Computed values

FeZn6 (space group Fm-3m), Co substituting for Fe, 1 in 4
functional: PET-OMat-S (machine-learned potential)
substitutional energy: -0.17 eV

Pd2CuSn (space group Pmmm), Au substituting for Pd (site 3 of 5), 12.5% Au
functional: HSE06
electronic density of states near the Fermi level (within about 0.4 eV): 0.335 states/eV per atom

TiTa2Mo intermetallic (space group Immm)
functional: r2SCAN+SOC
formation enthalpy: -0.07 eV/atom

vanadium nickel silicide VNiSi (space group Pnma)
functional: PBEsol
electronic density of states near the Fermi level (within about 0.4 eV): 0.796 states/eV per atom

CsLiPbSe2, (001) film, about 10 Å thick (on the ordered crystal's own axes), with Rb for the outermost Cs
functional: LDA
E_vac − E_CBM: 2.76 eV

MgAg2In intermetallic (space group Fm-3m), gold atom occupying a silver lattice site, 1 out of 16
functional: PBEsol
remark: doubtful
electronic density of states near the Fermi level (within about 0.4 eV): 0.239 states/eV per atom

Sr2CaPbS4 (space group P2/m), Al substituting for Pb, 16.7% Al
functional: OFR2
total magnetic moment per cell: 1 μ_B
largest single-site spin moment (m_max): 0.269 μ_B

Ti4Mo3 (space group Cm), (010) surface, 7.9 Å film
functional: HSE06
WF: 3.42 eV

ordered Cu2Zn0.5Cd0.5SiS2Se2 (space group P1)
functional: AM05
directionally averaged hole effective mass (harmonic mean): 0.422 mₑ

Ru5Pt intermetallic (space group P-6m2), (11-20)-oriented surface, 6.8 Å thick
functional: LDA
calculated electronic band gap: 0.00 eV

BaBi5 (space group Immm), (100) surface, 10.1 Å film
functional: HSE06
remark: doubtful: it includes the strain energy of another functional's geometry
specific surface energy: 0.29 J/m²

molybdenum chromium nitride Mo7CrN8 (space group P3m1), bismuth atom occupying a molybdenum lattice site (site 3 of 3), 1 out of 14
functional: LDA
remark: doubtful: it includes the strain energy of another functional's geometry
substitutional energy: 7.39 eV

Cd3Zn5Te8 (space group Cm), Sb substituting for Te (site 6 of 8), 1 in 24
functional: SOGGA
remark: doubtful: the moment doesn't fit the electron count, so bands are partly filled on this k-mesh
total magnetic moment per cell: 0.557 μ_B
largest single-site spin moment (m_max): 0.084 μ_B

Zr2MoSi6 (space group C222), (001) surface, 6.7 Å film
functional: HSE06
remark: doubtful: it includes the strain energy of another functional's geometry
specific surface energy: 1.86 J/m²

ordered Ge0.5Si2Sn0.5C2 (space group Cm), neutral carbon-on-silicon antisite defect (4-fold site), periodic cell with 30 atoms
functional: r2SCAN
mean radial shift ⟨Δr⟩ of the defect's first neighbours (negative if inward): -0.216 Å
maximum change in position of a host atom: 0.300 Å

cadmium tin selenide Cd3SnSe4 (space group I-42m), (100)-oriented surface, 15.6 Å thick
functional: AM05
E_vac − E_VBM: 4.94 eV

Ca2Pt3Cu intermetallic (space group R-3m), cobalt atom occupying a copper lattice site, 1 out of 4
functional: PBEsol
electronic density of states near the Fermi level (within about 0.4 eV): 0.574 states/eV per atom
spin polarization near the Fermi level: -11.23 %
total magnetic moment per cell: 2.102 μ_B
largest single-site spin moment (m_max): 1.531 μ_B

strontium nickel copper arsenide Sr2NiCuAs2 (space group P-6m2), neutral copper vacancy, periodic cell with 24 atoms
functional: r2SCAN
mean radial shift ⟨Δr⟩ of the defect's first neighbours (negative if inward): 0.018 Å
maximum change in position of a host atom: 0.065 Å

ordered Cd0.625Zn0.375S0.125Se0.875 (space group R3m), neutral selenium vacancy (site 2 of 7), periodic cell with 48 atoms
functional: HSEsol
calculated max. energy gap near E_F: 1.560 eV
calculated highest occupied to lowest unoccupied eigenvalue gap: 1.560 eV

GaTaO4 (gallium tantalate) (space group C2/m), (110)-oriented surface, 3.6 Å thick
functional: r2SCAN
E_vac − E_CBM: 3.42 eV

GaSe (gallium selenide), sulfur atom occupying a selenium lattice site in a sheet, 1 out of 18
functional: WC
E_vac − E_VBM: 5.61 eV

Co5Si3 (space group P63/mcm), neutral Si vacancy, 32-atom cell
functional: HSE06
electronic density of states near the Fermi level (within about 0.4 eV): 0.152 states/eV per atom
spin polarization near the Fermi level: 26.57 %
total magnetic moment per cell: 26.04 μ_B
largest single-site spin moment (m_max): 1.931 μ_B

Mg2Zn3CdSe4Te2 (space group Cm)
functional: r2SCAN
electron effective mass m*: 0.15 mₑ

RbAuZnS2 (space group C2/m), Se substituting for S, 1 in 12
functional: evGW0@PBEsol
calculated max. energy gap near E_F: 2.847 eV
calculated highest occupied to lowest unoccupied eigenvalue gap: 2.847 eV